Simulation summary

Compound; Space group; System; Functional; Remark; Result
Ga-Zn-O in the amorphous phase (Ga:Zn at. ratio 1:1); -; O atom (neighbours Ga at 1.81 Å (which has 4 O), Zn at 1.92 Å (4 O), Ga at 1.95 Å (5 O)), non-defective cell, melt-quench realization 4, spectrum broadened by 1 eV, photon energies calibrated using the experimental ZnO peak; r2SCAN with half a core hole; "such values missed their lab check; a learned potential made the glass"; "O K-edge onset energy (σ = 0.25 Mb) 532.58 eV; centre of gravity of the oxygen K-edge X-ray absorption spectrum over 528–548 eV 539.48 eV; X-ray absorption peak energy E_p (O K edge, 1st of 5 peaks) 535.0 eV; O K-edge NEXAFS peak energy (2nd peak out of 5) 537.1 eV; energy position of peak 3 of 5 in the O K-edge absorption spectrum 540.6 eV; energy position of peak 4 of 5 in the O K-edge X-ray absorption near-edge structure 544.5 eV"
adsorbed H2 on RhAl(110) (mixed Al/Rh termination, Cl precoverage 6.9 nm⁻²); -; surface cell area 1.01 nm²; r2SCAN+rVV10//rev-vdW-DF2; "the same calculation in rev-vdW-DF2 missed its lab check on clean surfaces; it may split as it lands"; ΔE_ads relative to the clean surface (positive = weaker adsorption) 0.35 eV
amorphous In-Ga-Zn oxide (In:Ga:Zn = 1:4:1); -; "O atom (bonded to 1 In and 2 Ga; 3.34 Å from the defect) at interstitial H (charge -1; as a hydroxyl; nearest metals Zn at 2.4 Å, Ga at 2.4 Å, Ga at 2.4 Å, Ga at 2.5 Å and Ga at 2.7 Å)"; DFT (r2SCAN); "such values missed their lab check; a learned potential made the glass; metals trap two of the electrons, and in HSE06 such forms are almost never as stable as charge +1; includes a lasting rearrangement of the glass"; "¹⁷O quadrupolar coupling constant C_Q 5.52 MHz; electric-field-gradient (EFG) asymmetry η 0.41"
alpha-quartz SiO2; P3221; Mg on Si's site next to interstitial Na, charge -1; DFT (r2SCAN); -; "atoms-in-molecules (AIM) charge of one oxygen atom 3.0 Å from the defect's center -1.64 e; atoms-in-molecules (AIM) charge of one silicon atom 3.0 Å from the defect's center 3.24 e; atoms-in-molecules (AIM) charge of one oxygen atom 3.1 Å from the defect's center -1.60 e; atoms-in-molecules (AIM) charge of one oxygen atom 3.5 Å from the defect's center -1.64 e; atoms-in-molecules (AIM) charge of one oxygen atom 3.7 Å from the defect's center -1.64 e; atoms-in-molecules (AIM) charge of one silicon atom 3.7 Å from the defect's center 3.25 e"
excess Y atom in non-crystalline Mo2C; -; largest interstitial voids as initial sites, relaxed, arithmetic mean over sites; RPBE on r2SCAN geometries; "the same calculation in r2SCAN missed its lab check; a learned potential made the glass; single hops understate the barrier to diffusion"; "smallest single-jump activation barrier 4.29 eV; saddle-point solution energy of the lowest-barrier hop vs. bulk Y 5.21 eV"
zinc-blende aluminum phosphide; No. 216; Ru_Al defect, defect charge +1, concentration 1e20 cm⁻³, carrier-phonon scattering not included; r2SCAN + T-matrix and Boltzmann transport; this method missed its lab check on dopants that give free carriers; "average phonon-defect scattering rate at 1 THz due to the mass difference only 0.30 ns⁻¹; average phonon-defect scattering rate at 1.5 THz due to the mass difference only 2.2 ns⁻¹; average phonon-defect scattering rate at 2 THz due to the mass difference only 12 ns⁻¹; average phonon-defect scattering rate at 3 THz due to the mass difference only 210 ns⁻¹; average phonon-defect scattering rate at 4 THz due to the mass difference only 76 ns⁻¹; average phonon-defect scattering rate at 6 THz due to the mass difference only 52 ns⁻¹"
diamond cubic Si; Fd-3m; In on Si's site next to interstitial Cr, charge 0, spin 5/2, about C3v symmetry, nucleus: Si with 4 Si at 2.32 to 2.36 Å, 4.82 Å from the atom with the most spin, mean of 3 alike; PBEsol on HSE06 geometries; -; site spin magnetisation (Voronoi-cell integration) 0.029 electrons
reaction of adsorbed N2H4 with adsorbed F to give adsorbed NH2NH and adsorbed HF on Mo(321) pre-covered with 10.8 F atoms per nm²; -; surface cell area 1.11 nm²; harmonic transition-state theory on r2SCAN+rVV10//rev-vdW-DF2; the same calculation in rev-vdW-DF2 missed its lab check on clean surfaces' barriers; log10 of the reverse rate constant in s⁻¹ at 300 °C, per site at unit coverages 8.2